DFT results

| crystal | symmetry | system | theory | result |
|---|---|---|---|---|
| Mg5InAs | P4/mmm | - | r2SCAN+rVV10, for the best-conducting or the mean polarisation | Epl of the lowest plasmon mode (best-conducting or average polarization) 12.34 eV |
| tetragonal BeAl2SnAs4 | I-42m | - | HSE06 | mean atomic volume 22.5 Å³ per atom |
| Se2S | C2 | temperature: 600, bands: hse06, carriers: holes, doping: 19 | AMSET without the carriers' screening of phonons (r2SCAN's bands fitted to HSE06's, with spin-orbit coupling) | 1/τ_POP (holes, pure crystal, 600 K) 41.7 per ps; AMSET-predicted Seebeck coefficient α at nh = 10¹⁹ cm⁻³ and T = 600 K 493 μV/K |
| tetragonal BeB2O4 | I-4 | - | DD-r2SCANH | calculated energy gap 10.93 eV |
| rhombohedral LiBeP | R3m | - | r2SCAN+rVV10 | shear elastic modulus 66 GPa; Young's modulus of elasticity 156 GPa |
| HgGeTe | P3m1 | (11-20) surface | r2SCAN+rVV10 | surface energy per unit area 0.38 J m⁻² |
| trigonal In2GaSiS3 | P-3m1 | - | an independent-particle absorption spectrum (r2SCAN, shifted to HSE06's gap) | calculated offset of the absorption edge above Eg 0.08 eV; birefringence at 589 nm 0.126; index of refraction at 589 nm 2.89 |
| monoclinic CaSb2S4 | C2/m | - | r2SCAN+rVV10 | theoretical density 3.44 g/cc; energy relative to the most stable decomposition products 40 meV atom⁻¹; E_coh 3.77 eV/atom |